Calculated properties

[GGA-PBEsol] Ba3WO6 in R-3, biaxial ε∥ = +1.6%, (0001) plane: energy difference ΔE with respect to the unstrained lattice = 2.923 meV/atom, mean biaxial stress (tension positive) = 1.767 GPa
[PET-OMAD-S (machine-learned potential)] alpha′-Ag3In in Pm-3m, +1.6% biaxial strain in the (111) plane, other dimensions held: energy difference ΔE with respect to the unstrained lattice = 5.966 meV/atom, mean biaxial stress (tension positive) = 3.251 GPa